DFT results

Calculations on the (110) surface of Ni4B3 (C2/c) (ending in B over B and 2 Ni) with r2SCAN meta-GGA yield a surface formation energy of 2.19 J m-2.
Calculations on the (100) surface of SrMgO2 (Pnma) (ending in Mg (out of SrMg) over half a plane of O, Sr (out of SrMg), O, O, SrMg, 2 O, SrMg and O) with r2SCAN meta-GGA yield a surface formation energy of 1.19 J m-2.
With r2SCAN meta-GGA, we obtain for the (111) surface of ScCoC2 (P4/nmm) (ending in C over ScC) a surface formation energy of 1.67 J m-2.
Calculations on the tetragonal Y2HfIr3(110) surface (P4/mmm) (terminated by Y2HfIr3 over Y2HfIr3) with r2SCAN meta-GGA yield a surface formation energy of 1.58 J m-2.